## perovskite BaZrO3, (111) film at +2% biaxial strain, space group R-3c, pseudocubic axes a ≤ b ≤ c
r2SCAN+rVV10 results
remark: this method missed its lab check; r2SCAN+rVV10 missed a lab check of how strain shifts anatase's soft mode
fraction of the b-axis ionic permittivity due to the soft mode: 0.44
relative weight of the soft mode in the phonon part of the permittivity (E ∥ c): 0.44

## LaAlO3 perovskite, C2/m phase, (111) film, biaxial strain of -2%, a ≤ b ≤ c in pseudocubic notation
PBEsol results
remark: the same calculation in r2SCAN+rVV10 missed its lab check; r2SCAN+rVV10 missed a lab check of how strain shifts anatase's soft mode
fraction of the b-axis ionic permittivity due to the soft mode: 0.16
relative weight of the soft mode in the phonon part of the permittivity (E ∥ c): 0.16

## SrSnO3 perovskite, (110) film, 0% epitaxial strain, P-1 structure, pseudocubic cell with a ≤ b
LDA results
remark: the same calculation in r2SCAN+rVV10 missed its lab check; functionals give different space groups; r2SCAN+rVV10 missed a lab check of how strain shifts anatase's soft mode
fraction of the b-axis ionic permittivity due to the soft mode: 0.19
relative weight of the soft mode in the phonon part of the permittivity (E ∥ c): 0.20